DFT results

Crystal; Space group; Case; Method; Result
Sc₂CuGaO₅; No. 156; -; r2SCAN+rVV10; "lattice constant a 3.159 Å; c-axis lattice parameter 12.03 Å; mass per unit volume 4.846 g/cm^3; mean nearest-neighbour (NN) spacing 2.025 Å"
Y₄N₃; No. 166; external pressure of 8 GPa; r²SCAN; "lattice constant a 3.424 Å; c-axis lattice parameter 33.74 Å; mass per unit volume 5.781 g/cm^3; mean nearest-neighbour (NN) spacing 2.350 Å; distance from nitrogen to the closest atom in its first coordination shell 2.318 Å; longest center-to-vertex distance in the N coordination polyhedron 2.484 Å"